DFT results

- orthorhombic MgRhCuZn (space group No. 47): MACE-MPA-0 (machine-learned potential) (remark: without LO-TO splitting) maximum zone-center phonon frequency (no LO-TO splitting) 290 1/cm
- rhombohedral Cu$_{3}$TaSSe$_{3}$ (space group No. 160): r²SCAN (remark: without LO-TO splitting) maximum zone-center phonon frequency (no LO-TO splitting) 404 1/cm
- triclinic Na$_{3}$InI$_{2}$Cl$_{4}$ (space group No. 2), biaxial ε$_{∥}$ = +1%, (001) plane: GGA-PBEsol (remark: without LO-TO splitting) maximum zone-center phonon frequency (no LO-TO splitting) 224 1/cm
- zircon-type BTaO$_{4}$: PET-OMAD-S (machine-learned potential) (remark: without LO-TO splitting) maximum zone-center phonon frequency (no LO-TO splitting) 975 1/cm